DFT results

LaRhGe (space group Pnma), (001) surface | r2SCAN | surface energy: 0.75 J/m²